{"compound": "MgZnO2:Ge (space group Pmc2₁) with Ge substituting 6.25% of Zn, [Ge_Zn] = 1.3×10²¹ cm⁻³", "system": "ordered alloy, periodic array of neutral dopants, at the undoped r2SCAN lattice, site symmetry m", "method": "r2SCAN", "remark": "not checked against measurements; another form is close in energy, and other methods may prefer it", "mean nearest-neighbor distance of Ge [Å]": 2.158, "shortest nearest-neighbor distance of Ge [Å]": 1.932, "longest nearest-neighbor distance of Ge [Å]": 2.807, "displacement of Ge from the lattice site [Å]": 0.07, "mean nearest-neighbor distance of the replaced atom in the undoped host [Å]": 1.982, "mean linear lattice strain if the cell were freed [%]": 0.223}
{"compound": "Ge-substituted Zn2SnO4 (P4122) (3.12% Zn-site substitution, [Ge] = 7.7×10²⁰ cm⁻³)", "system": "q = 0 dopants repeated periodically, site bonded to 6 O, r2SCAN lattice constants of the undoped host, site point group 2", "method": "r2SCAN", "remark": "not checked against measurements; another form is close in energy, and other methods may prefer it", "mean nearest-neighbor distance of Ge [Å]": 1.950, "shortest nearest-neighbor distance of Ge [Å]": 1.905, "longest nearest-neighbor distance of Ge [Å]": 2.008, "displacement of Ge from the lattice site [Å]": 0.06, "mean nearest-neighbor distance of the replaced atom in the undoped host [Å]": 2.123, "mean linear lattice strain if the cell were freed [%]": 0.212}